Formula, Space group, Case, Functional, Remark, Formation enthalpy [eV]
WCu4, Pm, "neutral O interstitial, 30-atom cell, Cu-rich", HSE06, doubtful: it includes the strain energy of another functional's geometry, -2.2
Hf2Al2Si2C5, R3m, "neutral Al-on-Hf antisite (6-fold site), 44-atom cell, from the pure elements", r2SCAN+SOC, -, 2.9